Calculated properties

HSE06 run on wurtzite GaN in P63mc, Mn on Ga's site next to a vacancy of N, charge 0, spin 5/2, about Cs symmetry, nucleus: N with 4 Ga at 1.94 to 1.97 Å, 3.16 Å from the atom with the most spin finished: nitrogen-14 hyperfine interaction tensor eigenvalue closest to zero = 1.25 MHz, intermediate-magnitude principal value of the ¹⁴N hyperfine tensor = 1.26 MHz, largest-magnitude principal value of the ¹⁴N hyperfine tensor = 2.30 MHz, part of the ¹⁴N hyperfine constant a_iso due to core-electron spin polarization = -0.20 MHz